DFT results

When Ga3Te2S in Cm is calculated with optB86b-vdW, the density is 4.95 g/cm³ and the energy above competing phases is 18 meV/atom. We ran r2SCAN meta-GGA on PrRuGe2 in Cmcm and found that its density is 7.88 g/cm³, its energy above competing phases is 75 meV/atom and its states at Fermi level is 0.61 per eV per atom. We ran r2SCAN meta-GGA on AcB6 in Cmmm and found that its density is 4.93 g/cm³, its energy above competing phases is 760 meV/atom, its cohesive energy is 5.66 eV/atom and its states at Fermi level is 0.25 per eV per atom. When DyPtIn in P-62m is calculated with r2SCAN meta-GGA, the density is 12.17 g/cm³, the energy above competing phases is -69 meV/atom and the states at Fermi level is 0.80 per eV per atom. When ScTiN2 in P63/mmc is calculated with r2SCAN meta-GGA, the density is 4.85 g/cm³, the energy above competing phases is 97 meV/atom, the cohesive energy is 6.53 eV/atom and the states at Fermi level is 0.28 per eV per atom. When Ga26BiAs27 in F-43m is calculated with r2SCANh, the density is 5.39 g/cm³ and the energy above competing phases is 36 meV/atom. We ran r2SCAN+U on RhVO4 in C2/m and found that its density is 4.95 g/cm³ and its energy above competing phases is 23 meV/atom. We ran r2SCAN meta-GGA on CuSn2(AsO4)3 in Cc and found that its density is 4.53 g/cm³, its energy above competing phases is 55 meV/atom and its cohesive energy is 4.32 eV/atom. We ran r2SCAN meta-GGA on Cu3SeI2 in Imm2 and found that its density is 5.84 g/cm³, its energy above competing phases is 27 meV/atom, its cohesive energy is 2.98 eV/atom and its states at Fermi level is 0.56 per eV per atom. When Nb6Hg2Zn in I4/mmm is calculated with GGA-PBEsol, the density is 10.64 g/cm³, the energy above competing phases is 63 meV/atom and the states at Fermi level is 0.61 per eV per atom. We ran HSEsol on BeIn15As15Te in Cm and found that its density is 5.69 g/cm³ and its energy above competing phases is 14 meV/atom. When TiMo2Au in P42/mmc is calculated with r2SCAN meta-GGA, the density is 11.33 g/cm³, the energy above competing phases is 249 meV/atom, the cohesive energy is 4.86 eV/atom and the states at Fermi level is 0.95 per eV per atom.